Simulation summary

At the GGA-PBEsol level, Te_Cu at the fcc Cu Σ9 (221)[1-10] symmetric tilt grain boundary (boundary area 0.39 nm² per tellurium atom, laterally clamped tension normal to the boundary at 0 K, bicrystal with 80 sites, least width 5.1 Å, boundary spacing 12 Å, clean bicrystal length as gauge length, tension counted positive) (remark: not fully relaxed; a rearranged structure's, as it has already given way in part) shows a σn at ε = 17.25% of 7.4 GPa, a σn at ε = 18% of 6.4 GPa, a σn at ε = 21% of 7.8 GPa and a σn at ε = 24% of 7.4 GPa.
At the r²SCAN level, substitutional bismuth at the Σ7 (321)[-111] symmetric tilt grain boundary of fcc Al (boundary area 0.30 nm² per bismuth atom, laterally clamped tension normal to the boundary at 0 K, bicrystal with 52 sites, least width 4.9 Å, boundary spacing 14 Å, clean bicrystal length as gauge length, tension counted positive) (remark: not fully relaxed; a rearranged structure's, as it has already given way in part) shows a σn at ε = 21% of 4.1 GPa and a σn at ε = 30% of 3.6 GPa.